DFT results

compound  theory  Huang-Rhys factor S  Stark dipole [D]  triplet above the ground state [eV]
carbon-doped hBN (C replacing B at (0,0), (0,1), (1,1) and N at (0,0), (1,0), (1,1)) subjected to (−1, −1)% strain  Ours   (PBE)  1.64  12.0  1.50